DFT results

Compound  Space group  Method  Result
Na2TlNpBr8  P2/m  r2SCAN+rVV10  Np-site μ_spin magnitude (incl. SOC) 2.82 μ_B
full-Heusler Co2HfSi  -  r²SCAN  Co-site μ_spin magnitude (incl. SOC) 1.18 μ_B; total spin moment M_spin with spin–orbit coupling (SOC) 2.00 μB per formula unit
LaScSn  P4/nmm, no. 129  r²SCAN  La-site μ_spin magnitude (incl. SOC) 0.35 μ_B; Sc-site μ_spin magnitude (incl. SOC) 0.63 μ_B; total spin moment M_spin with spin–orbit coupling (SOC) 1.86 μB per formula unit
Fe4TeSe3  Amm2, no. 38  r2SCAN+rVV10  Fe-site μ_spin magnitude (incl. SOC) 3.03 μ_B
Cs2BaNpF8  I-4m2, no. 119  r²SCAN  Np-site μ_spin magnitude (incl. SOC) 2.54 μ_B; total spin moment M_spin with spin–orbit coupling (SOC) 2.88 μB per formula unit
TlMn3I8  R-3m  r2SCAN+U+rVV10  Mn-site μ_spin magnitude (incl. SOC) 4.63 μ_B; total spin moment M_spin with spin–orbit coupling (SOC) 14.53 μB per formula unit
Zn2Fe2OTe3  P-4m2, no. 115  r²SCAN  Fe-site μ_spin magnitude (incl. SOC) 3.18 μ_B
CoCrPaO6  P-1  r2SCAN+U  Co-site μ_spin magnitude (incl. SOC) 2.54 μ_B; Cr-site μ_spin magnitude (incl. SOC) 0.88 μ_B; total spin moment M_spin with spin–orbit coupling (SOC) 4.00 μB per formula unit
LaCoSb2  I4/mmm, no. 139  r²SCAN  Co-site μ_spin magnitude (incl. SOC) 1.45 μ_B
NaCmBr4  P-1, no. 2  r2SCAN+rVV10  magnitude of the Cm spin magnetic moment with spin-orbit coupling 6.56 μ_B
MnSn3S6  P2_1/m, no. 11  r²SCAN  Mn-site μ_spin magnitude (incl. SOC) 4.20 μ_B
FeNi2Pt  I-4m2, no. 119  r²SCAN  Fe-site μ_spin magnitude (incl. SOC) 3.26 μ_B; Ni-site μ_spin magnitude (incl. SOC) 0.80 μ_B; Pt-site μ_spin magnitude (incl. SOC) 0.38 μ_B; total spin moment M_spin with spin–orbit coupling (SOC) 4.97 μB per formula unit